Crystal & Symmetry & System & Theory & Result \\
\hline
CaAu2Si2 & I4/mmm & - & the Boltzmann equation for a metal (on r2SCAN's electron-phonon coupling, with PBEsol's spin-orbit correction) & electron λ_mfp (300 K, r2SCAN, any SOC correction applied) 10.8 nm; electron-phonon resistivity ρe-ph at T = 300 K 14.65 μΩ cm; r2SCAN resistivity of a square wire of width 8 nm at 300 K, including any spin-orbit correction 27.9 μΩ cm; r2SCAN Drude scattering time τ of electrons at 300 K, including any SOC correction 10.9 fs; r2SCAN electrical resistivity anisotropy ratio (max/min, including any SOC correction) 1.48; phonon-limited resistivity at 300 K along the most conductive direction (r2SCAN, with any spin-orbit correction) 11.47 μΩ cm \\
S₃Sb₈ & R-3m, no. 166 & - & HSE06 with spin-orbit coupling & E_inv (HSE06, negative for inverted bands) -0.74 eV; HSE06 band gap including spin–orbit coupling 0.00 eV; topological energy gap from the HSE06 hybrid functional 0.00 eV \\
B₂Fe₄MnP & I4/mcm, no. 140 & - & DFT (r2SCAN) & ΔEf -0.32 eV atom⁻¹ \\
CaNiSn₃ & I4mm, no. 107 & (100) surface plane, without spin polarization & DFT (r2SCAN) & surface energy 0.59 J m⁻² \\
AsBiIn₂ & P-4m2, no. 115 & - & r2SCAN+rVV10 & ΔEf -0.15 eV atom⁻¹ \\
CoNb₃S₆ & P6₃22, no. 182 & (0001) surface plane & DFT (r2SCAN) & surface energy 0.58 J m⁻² \\
O₆ScV₂ & Cm, no. 8 & temperature: 300 & Boltzmann equation in r2SCAN+U & r2SCAN+U BTE mode-averaged phonon linewidth normalized by frequency at 300 K 3.06 % \\
Ho₂Sb₄Zn & P-4m2, no. 115 & - & r2SCAN+rVV10 & ΔEf -0.78 eV atom⁻¹ \\